the Ti-Fe-Ni compound TiFeNi2 (I4/mmm) was studied in DFT-PBEsol, where its C12 equals 181.9 GPa, its C13 equals 147.9 GPa, its C33 equals 328.4 GPa, its C44 equals 131.6 GPa, its largest atomic spin magnetic moment equals 2.032 μB and its ν (Hill average) equals 0.294.
Within DFT-PBEsol, the nickel cobalt silicide NiCoSi (P4/nmm) (in the RuCoSi lattice) is found to have a C13 of 133.0 GPa, a C33 of 249.6 GPa, a C44 of 5.86 GPa, a largest atomic spin magnetic moment of 0.349 μB and a ν (Hill average) of 0.426.
Within MACE-MPA-0 (machine-learned potential), Na3Cu3Sb2Se2S6 (P1) is found to have a K_0 of 37 GPa.
Within DFT-HSE06, MgIn2SiN4 (I-42m) (+2.4% isotropic strain within the (001) plane) is found to have an average electron effective mass of 0.22 m0.